Calculated properties

FeIr2Pd in R-3m, (11-20) surface, 8.1 Å film | DFT-r2SCAN (remark: doubtful: it includes the strain energy of another functional's geometry) | surface energy per unit area 2.47 J/m^2
B2 ruthenium aluminide | DFT (LDA) | near-Fermi-level density of states (DOS, window half-width ≈ 0.4 eV) 0.754 states/eV per atom
Rh₂Zr in Pnma | MACE-MPA-0 (machine-learned potential) | atomic volume 16.3 Å^3/atom
IrZr₆Sb₂ in P31m, neutral Sb-on-Zr antisite (14-fold site), 27 atoms per supercell | MGGAC | near-Fermi-level density of states (DOS, window half-width ≈ 0.4 eV) 0.655 states/eV per atom
ordered Cs₂Te₁.₅Se₁.₅ in P1 | PET-OMAD-S+D3(BJ) (machine-learned potential) | atomic volume 35.0 Å^3/atom
YAuIn in P31m, neutral In-on-Y antisite, 27-atom cell, from the pure elements | r2SCAN+SOC (remark: doubtful: it includes the strain energy of another functional's geometry) | defect formation energy 2.12 eV
Ga₂Pt₂Ba in P4/nmm | DFT (LDA) | near-Fermi-level density of states (DOS, window half-width ≈ 0.2 eV) 0.538 states/eV per atom
SnLiRbCl₆ in P312 | SevenNet-l3i5+D3(BJ) (machine-learned potential) | elastic stiffness coefficient c44 9.09 GPa | VRH Poisson's ratio 0.310 | polycrystalline longitudinal elastic wave velocity vl 3.083 km s⁻¹ | transverse wave speed cT in a polycrystalline solid 1.619 km s⁻¹ | Debye characteristic temperature from elastic data 175.4 K
In5As3S3 in Pm, Zn substituting for In (next to 4 As), 1 in 15 | DFT-r2SCAN | a-axis length 4.132 Å | length of lattice vector b 12.49 Å | lattice constant c 5.982 Å | mean distance between the dopant and its 4 nearest neighbours 2.453 Å | lattice volume change on a per-atom basis -1.984 %
Al₂AgLiS₄ in I4̄ | DFT-HSE06 | atomic volume 20.6 Å^3/atom
Ti₂YS₄I in P4/mmm, (101) slab, 12.4 Å thick layer | DFT-PBEsol | surface energy per unit area 0.30 J/m^2
HgCd₇S₆Se₂ in P3m1, Te substituting for Se (next to 1 Cd and 3 Hg), 1 in every 6 substituted | SCAN+rVV10 | calculated largest spacing between adjacent energy levels near the Fermi level 0.288 eV | calculated energy separation between the highest filled and lowest empty states 0.288 eV
MoWNbTa in P4mm, (110) slab, 4.5 Å thick layer | vdW-DF-C09 (remark: doubtful: it includes the strain energy of another functional's geometry) | surface energy per unit area 3.31 J/m^2
Cu₅Au₄Pt in P4/mmm | DFT-PBEsol | E_form -0.08 eV atom⁻¹
SrCa2As2 in P-3m1, Lu substituting for Ca, 1 in 12 | r2SCAN+D3(BJ)-ATM | substitution energy 0.84 eV
Pd₂TiSc in P4/mmm | DFT-HSE06 | near-Fermi-level density of states (DOS, window half-width ≈ 0.4 eV) 0.705 states/eV per atom
In3Ag5 in Amm2 | HSE03 | calculated band gap 0.00 eV
Ta₂WV₂C₅ in R3m | DFT-r2SCAN | near-Fermi-level density of states (DOS, window half-width ≈ 0.4 eV) 0.458 states/eV per atom
Cr3Si-type PtMo₃ | HISS | near-Fermi-level density of states (DOS, window half-width ≈ 0.4 eV) 0.785 states/eV per atom
ordered Ga₀.₄Al₀.₆As in Cm | vdW-DF3-opt2 (remark: doubtful: it includes the strain energy of another functional's geometry) | E_form -0.42 eV atom⁻¹
Zn₄Au₅Ge in P4/mmm, (110) slab, 6.8 Å thick layer | DFT-HSE06 | calculated band gap 0.00 eV
LaNiO6I in P312 | DFT-HSE06 (remark: doubtful) | harmonic mean of the directional hole effective masses 4.327 mₑ
InZr₂N, film, in (112̄0) orientation,, thickness: approx. 10 Å, indexing: ordered cell, substitution: Ga for outermost In | DFT-HSE06 | work function Φ 3.13 eV
Ni₄MgP₂ in R3̄m | PBEsol+DMFT | highest long-lived on-site d-electron moment in the paramagnetic (PM) phase 0.065 μ_B | largest instantaneous d-shell magnetic moment 0.986 μ_B | effective mass enhancement 1.266